Q: What does r2SCAN+rVV10 give for a cubic V3Sb(100)/cubic La(100) junction?
A: The work of separation is 2.47 J/m², the shortest distance across is 2.81 Å and the contact potential is 0.704 eV.

Q: What does r2SCAN+rVV10 give for a rhombohedral Ni3S2(01-12)/orthorhombic P2O5(100) junction (remark: this method failed a lab check: work of separation)?
A: The work of separation is 0.120 J/m².

Q: What does r2SCAN+rVV10 give for a tetragonal MnPd(101)/orthorhombic MgB4(001) junction (remark: this method failed a lab check: work of separation)?
A: The work of separation is 3.41 J/m².

Q: What does r2SCAN+rVV10 give for P63/mmc BN(0001) on P-4m2 InGaSb2(100) [zincblende (110)]?
A: The work of separation is 0.232 J/m², the shortest distance across is 3.68 Å and the interface dipole is -0.180 eV.

Task: estimate the r2SCAN+rVV10 result for a rock-salt CdO(100)/rhombohedral Al2O3(0001) junction.
Answer: work of separation 1.81 J/m², shortest distance across 1.77 Å and interface dipole -0.216 eV

Q: What does r2SCAN+rVV10 give for a SiC(110) [F-43m]/tetragonal Ba2PbO4(110) junction, lattice match 2?
A: The work of separation is 2.33 J/m², the shortest distance across is 1.39 Å and the interface dipole is 1.02 eV.

Task: estimate the r2SCAN+rVV10 result for P4/nmm ZrSiS(001) on Fm-3m TiC(100).
Answer: work of separation 0.471 J/m², shortest distance across 3.05 Å and contact potential 0.195 eV

Task: estimate the r2SCAN+rVV10 result for Pd(111) bonded to La2O3(0001) (A-type sesquioxide structure) (remark: this method failed a lab check: a work of adhesion's change between two substrates).
Answer: work of separation 1.26 J/m², work of adhesion (at most twice the metal's surface energy) 1.26 J/m² and contact angle 110 degrees

Q: What does r2SCAN+rVV10 give for a tetragonal TaMoN(001)/tetragonal ZrO2(001) junction (remark: this method failed a lab check: work of separation)?
A: The work of separation is 2.44 J/m².

Q: What does r2SCAN+rVV10 give for an anti-ThCr2Si2-type Gd2BiO2(103)/cubic CoSi2(110) junction?
A: The work of separation is 1.67 J/m², the shortest distance across is 1.72 Å and the contact potential is -1.33 eV.

Task: estimate the r2SCAN+rVV10 result for a tetragonal FePt(101)/trigonal CaMg2Bi2(0001) junction (remark: this method failed a lab check: work of separation).
Answer: work of separation 1.82 J/m²

Q: What does r2SCAN+rVV10 give for P-3m1 ZrS2(0001) on F-43m DyNiSb(100), fit 2?
A: The work of separation is 1.30 J/m², the shortest distance across is 2.22 Å and the interface dipole is 1.65 eV.

Q: What does r2SCAN+rVV10 give for an α-Ta(100)/rock-salt TbAs(100) junction?
A: The work of separation is 2.13 J/m², the shortest distance across is 2.63 Å and the contact potential is 0.0655 eV.

Task: estimate the r2SCAN+rVV10 result for an orthorhombic BaCl2(001)/tetragonal BaTiO3(100) junction.
Answer: work of separation 0.810 J/m², shortest distance across 2.44 Å and interface dipole -0.424 eV

Task: estimate the r2SCAN+rVV10 result for Fm-3m AgCl(100) on P4/nmm WO3(001).
Answer: work of separation 0.279 J/m², shortest distance across 2.43 Å and interface dipole -0.910 eV

Task: estimate the r2SCAN+rVV10 result for Pb(001) bonded to VC(001) (rock salt structure).
Answer: work of separation 0.920 J/m², work of adhesion (at most twice the metal's surface energy) 0.922 J/m², contact angle 12.3 degrees and spacing 2.67 Å

Task: estimate the r2SCAN+rVV10 result for Pt(111) bonded to LaAlO3(11−20) (rhombohedral perovskite structure) (remark: this method failed a lab check: a work of adhesion's change between two substrates).
Answer: work of separation 1.37 J/m², work of adhesion (at most twice the metal's surface energy) 1.37 J/m² and contact angle 110 degrees

Task: estimate the r2SCAN+rVV10 result for Pbca PdS2(001) on P-4m2 AlInP2(001) [zincblende (100)].
Answer: work of separation 0.585 J/m², shortest distance across 2.85 Å and interface dipole -0.0277 eV

Q: What does r2SCAN+rVV10 give for a cubic MnS(100)/Ruddlesden-Popper Ba2ZrS4(001) junction?
A: The work of separation is 0.711 J/m², the shortest distance across is 2.46 Å and the interface dipole is 1.58 eV.

Task: estimate the r2SCAN+rVV10 result for a rock-salt PaAs(100)/zinc-blende BeTe(100) junction (remark: this method failed a lab check: work of separation).
Answer: work of separation 1.57 J/m²

Q: What does r2SCAN+rVV10 give for I41/amd HfSiO4(110) on Fm-3m MgO(100)?
A: The work of separation is 0.877 J/m², the shortest distance across is 2.08 Å and the interface dipole is 1.27 eV.

Task: estimate the r2SCAN+rVV10 result for a stannite Ag2ZnSnS4(001)/orthorhombic SiS2(110) junction, lattice match 2.
Answer: work of separation 0.238 J/m², shortest distance across 2.70 Å and interface dipole 0.804 eV

Q: What does r2SCAN+rVV10 give for an α-Ta(110)/TiO2(100) [P42/mnm] junction (remark: this method failed a lab check: work of separation)?
A: The work of separation is 2.52 J/m².

Q: What does r2SCAN+rVV10 give for Fm-3m Ni(100) on P2/c InNbO4(11-1) (remark: this method failed a lab check: work of separation)?
A: The work of separation is 1.90 J/m².